| Formula | System | Functional | Remark | Ionization rate constant Kiz for Maxwellian electrons at Te = 2 eV [m³/s] | Ionization rate constant Kiz for Maxwellian electrons at Te = 3 eV [m³/s] | Ionization rate constant Kiz for Maxwellian electrons at Te = 5 eV [m³/s] | Ionization rate constant Kiz for Maxwellian electrons at Te = 10 eV [m³/s] |
|---|---|---|---|---|---|---|---|
| gaseous Ni(CO)2 | name: dicarbonylnickel | binary-encounter-Bethe (BEB) theory on G0W0 levels//ωB97X-D3(BJ) | not checked against measurements | 5.5e-16 | 3e-15 | 1.5e-14 | 6.8e-14 |
| gaseous GeBrI2 | name: bromodiiodogermyl radical | binary-encounter-Bethe (BEB) theory on G0W0 levels//ωB97X-D3(BJ) | not checked against measurements | 9.8e-16 | 7.1e-15 | 4e-14 | 1.7e-13 |
| gaseous Si(CH2SiMe3)(OMe)3 | name: trimethoxy(trimethylsilylmethyl)silane | binary-encounter-Bethe (BEB) theory on G0W0 levels//ωB97X-D3(BJ) | not checked against measurements | 5.8e-16 | 5.4e-15 | 3.9e-14 | 2.2e-13 |
| gaseous Pd(allyl)(OH) | name: (allyl)(hydroxo)palladium | binary-encounter-Bethe (BEB) theory on G0W0 levels//ωB97X-D3(BJ) | not checked against measurements | 6.3e-16 | 4.4e-15 | 2.5e-14 | 1.2e-13 |
| gaseous ZnH(SH) | name: hydrido(sulfanyl)zinc | binary-encounter-Bethe (BEB) theory on G0W0 levels//ωB97X-D3(BJ) | not checked against measurements | 2.8e-16 | 2.2e-15 | 1.3e-14 | 6e-14 |
| gaseous [InCl3]2 | name: indium trichloride dimer | binary-encounter-Bethe (BEB) theory on G0W0 levels//ωB97X-D3(BJ) | not checked against measurements | 3.9e-16 | 4.1e-15 | 3.1e-14 | 1.8e-13 |
| gaseous MoBr(CO)2 | name: bromodicarbonylmolybdenum | binary-encounter-Bethe (BEB) theory on G0W0 levels//ωB97X-D3(BJ) | not checked against measurements; a ground state's spin is unsure | 7.2e-16 | 4.9e-15 | 2.7e-14 | 1.2e-13 |
| gaseous CO2 | name: carbon dioxide | binary-encounter-Bethe (BEB) theory on G0W0 levels//ωB97X-D3(BJ) | not checked against measurements | 1.4e-17 | 2.2e-16 | 2.4e-15 | 1.8e-14 |
| gaseous B(SiMe3)Cl2 | name: dichloro(trimethylsilyl)borane | binary-encounter-Bethe (BEB) theory on G0W0 levels//ωB97X-D3(BJ) | not checked against measurements | 4.2e-16 | 3.9e-15 | 2.8e-14 | 1.5e-13 |
| gaseous AlClI | name: chloroiodoaluminium | binary-encounter-Bethe (BEB) theory on G0W0 levels//ωB97X-D3(BJ) | not checked against measurements | 6e-16 | 4.3e-15 | 2.4e-14 | 1.1e-13 |
| gaseous Cu(thd) | name: (2,2,6,6-tetramethyl-3,5-heptanedionato)copper | binary-encounter-Bethe (BEB) theory on G0W0 levels//ωB97X-D3(BJ) | not checked against measurements | 9.2e-16 | 7.1e-15 | 4.6e-14 | 2.4e-13 |
| gaseous GeMe3(tBu) | name: (tert-butyl)trimethylgermane | binary-encounter-Bethe (BEB) theory on G0W0 levels//ωB97X-D3(BJ) | not checked against measurements | 5.7e-16 | 4.9e-15 | 3.4e-14 | 1.8e-13 |
| gaseous MoMeF2 | name: difluoro(methyl)molybdenum | binary-encounter-Bethe (BEB) theory on G0W0 levels//ωB97X-D3(BJ) | not checked against measurements | 2.8e-16 | 2.1e-15 | 1.3e-14 | 6.9e-14 |
| gaseous SeMe2 | name: dimethylselenium | binary-encounter-Bethe (BEB) theory on G0W0 levels//ωB97X-D3(BJ) | not checked against measurements | 6e-16 | 3.7e-15 | 2e-14 | 9e-14 |
| gaseous Ti(NH2)2(NMe2)2 | name: diamidobis(dimethylamido)titanium | binary-encounter-Bethe (BEB) theory on G0W0 levels//ωB97X-D3(BJ) | not checked against measurements | 1.2e-15 | 7.8e-15 | 4.4e-14 | 2.1e-13 |
| gaseous MoCp2F | name: bis(cyclopentadienyl)fluoromolybdenum | binary-encounter-Bethe (BEB) theory on G0W0 levels//ωB97X-D3(BJ) | not checked against measurements | 2.4e-15 | 1.2e-14 | 5.7e-14 | 2.5e-13 |
| gaseous Rh(OMe)3 | name: trimethoxorhodium | binary-encounter-Bethe (BEB) theory on G0W0 levels//ωB97X-D3(BJ) | not checked against measurements | 6.4e-16 | 4.6e-15 | 2.8e-14 | 1.4e-13 |
| gaseous Sc(OMe) | name: methoxoscandium | binary-encounter-Bethe (BEB) theory on G0W0 levels//ωB97X-D3(BJ) | not checked against measurements | 2.4e-15 | 9.1e-15 | 3.2e-14 | 1e-13 |
| gaseous Ta(NtBu)(NMe2)2 | name: (tert-butylimido)bis(dimethylamido)tantalum | binary-encounter-Bethe (BEB) theory on G0W0 levels//ωB97X-D3(BJ) | not checked against measurements | 2.1e-15 | 1.2e-14 | 6.3e-14 | 2.9e-13 |
| gaseous CF2Br | name: bromodifluoromethyl radical | binary-encounter-Bethe (BEB) theory on G0W0 levels//ωB97X-D3(BJ) | not checked against measurements | 1.2e-16 | 1.1e-15 | 8.1e-15 | 4.6e-14 |
| gaseous CuCl(NCMe) | name: (acetonitrile)chlorocopper | binary-encounter-Bethe (BEB) theory on G0W0 levels//ωB97X-D3(BJ) | not checked against measurements | 4.6e-16 | 3.1e-15 | 1.7e-14 | 8.6e-14 |
| gaseous PtBr | name: platinum monobromide | binary-encounter-Bethe (BEB) theory on G0W0 levels//ωB97X-D3(BJ) | not checked against measurements | 6.4e-16 | 4.4e-15 | 2.4e-14 | 1e-13 |